{"formula": "N_2O≡Si dangling bond near the Si(001)/Si₂N₂O interface", "case": "3.4 Å into the amorphous Si2N2O from interface 2, total charge 0, reaction: Si• + HF → Si-F + H", "xc": "HISS", "remark": "one path at one site in one model; an end point may not be fully relaxed; not checked against measurements", "energy of the separated products relative to the separated reactants [eV]": -0.09}
{"formula": "near-interface Si dangling bond (back bonds: 2 Si, 1 O) in HfSiO₄ on Si(001)", "case": "0.6 Å into the Si from interface 2, the lower (001) face of Si against HfSiO4, total charge 0, reaction: Si• + H2 → Si-H + H", "xc": "HISS", "remark": "one path at one site in one model; the same calculation in HSE06 missed its lab check", "energy of the separated products relative to the separated reactants [eV]": 0.94}